First-principles data

r2SCAN+SOC run on HfZrCTe (P6_3mc, hexagonal), neutral tellurium-on-hafnium antisite defect (Te_Hf), simulation box of 32 atoms finished: D(E) averaged from about 0.4 eV below to about 0.4 eV above E_F = 0.268 states/eV per atom
mBEEF run on MgSc2B6(10-10) surface (P6/mmm, hexagonal), 14.0 Å thick film finished: workfunction = 3.89 eV
HSEsol run on Ag7AuCuSn2 (Cm, monoclinic) (remark: doubtful: the cell and its end members may not have kept one structure) finished: ΔH_mix relative to Au8CuSn2 (C2/m) and Ag8CuSn2 (C2/m) = -9.819 meV atom⁻¹
GGA-PBEsol run on Ca6Ag16N (Im-3m), Cd substituting for Ca, 1 in 12 finished: substitution energy = 1.35 eV